DFT results

gaseous ScF, name: scandium monofluoride / ωB97M-V//ωB97X-D3(BJ) (remark: spin-contaminated; not a one-electron transition, so may not be a spectrum's first strong band) / Sc 4s weight in the hole orbital created by vertical ionization 74 % / Sc 3d weight in the hole orbital created by vertical ionization 17 % / weight of the vertical-ionisation hole orbital outside the span of the occupied free-atom shells 10 % / RMS radius of the vertically ionized orbital 1.9 angstrom